DFT results

crystal & case & functional & remark & shortest bond from adsorbate Cl to surface Ge [Å] \\
\hline
adsorbed Cl on the H-saturated Ge(110) surface, one H per surface Ge atom & 0.74 adsorbates per nm² & r2SCAN+rVV10 & a bond of the surface opens & 2.20 \\